## NbMoSe2Te2 [#8], sheet, 1-layer-thick film
r2SCAN+rVV10 results
calculated E_gap: 0.0 eV